{"formula": "hexagonal BiPd", "sg": "P6_3/mmc", "case": "(10-10) surface plane, 3.7 Å thin film", "xc": "DFT (PBE)", "electronic density of states near the Fermi level (within about 0.2 eV) [states/eV per atom]": 0.710}
{"formula": "Zn2Al3", "sg": "Immm", "xc": "DFT (PBEsol)", "cell volume per atom [Å³ per atom]": 15.5}
{"formula": "trigonal ordered In0.75Ga0.25Sb", "sg": "P3m1", "xc": "DFT (PBEsol)", "lattice parameter a [Å]": 4.527, "c [Å]": 14.93}
{"formula": "orthorhombic BaSrZrSnO6", "sg": "Pmmm", "xc": "MACE-MPA-0 (machine-learned potential)", "cell volume per atom [Å³ per atom]": 14.7}
{"formula": "orthorhombic NaLiMg2F6", "sg": "Amm2", "xc": "DFT (PBEsol)", "remark": "doubtful", "hole effective mass mh* harmonically averaged over directions [m₀]": 2.218}
{"formula": "B1 lead(II) sulfide", "case": "(0 0 1) surface plane, 15.0 Å thin film", "xc": "DFT (PBEsol)", "surface energy [J/m2]": 0.30}
{"formula": "Cd5S4Se", "sg": "R3m", "case": "(11-20) surface, 4.2 Å film", "xc": "PET-OMat-S (machine-learned potential)", "surface energy [J/m2]": 0.26}
{"formula": "HfZrS4", "sg": "C2/m", "case": "sheet, 1 layer", "xc": "r²SCAN+D3(BJ)", "cleavage energy Ecl [J/m2]": 0.33}